First-principles data

- Bi2SiO5(110)/hexagonal MoS2(0001) stack: r²SCAN+rVV10 with HSE06 band edges valence band step from MoS2 to Bi2SiO5 -0.600 eV, conduction band step from MoS2 to Bi2SiO5 1.69 eV